- Ni4Au (R-3m), at 8 GPa: CHGNet 0.3.0 (machine-learned potential) minimum optical phonon frequency ω_min at the Γ point (imaginary modes negative) 21.94 cm⁻¹